LDA predicts that a (110) slab of Au5Ag (around 8 Å thick, {210} surface in the parent cubic setting) has a density of states within about 0.2 eV of the Fermi level of 0.308 states/eV per atom.
PBE predicts that rock-salt SnTe(0 0 1) surface [No. 225] (15.7 Å thick) (remark: doubtful: it includes the strain energy of another functional's geometry) has a surface energy of 0.16 J/m2.
MEAM (force field) gives NiCu5(0 1 0) surface [No. 12] (11.3 Å thick) a surface energy of 1.44 J/m2.
PBE predicts that HgZnSe2(11-20) surface [No. 156] (8.3 Å thick) (remark: doubtful: it includes the strain energy of another functional's geometry) has a surface energy of 0.11 J/m2.
RPBE predicts that a neutral N interstitial (N_i) in alpha-Ge3N4 (28-atom supercell) has a net spin moment of the cell of 1 μB and a largest spin moment on one atom of 0.521 μB.
PBEsol gives SrCaPCl(1 1 0) surface [No. 123] (12.1 Å thick) an electron affinity of 2.81 eV.
HSE06@PBE predicts that LaBiS3(11-20) surface [No. 156] (9.2 Å thick) has a calculated smallest direct gap of 2.742 eV.
LDA gives a (110) slab of TiO2 (roughly 10 angstroms thick) an ionization energy of 7.73 eV.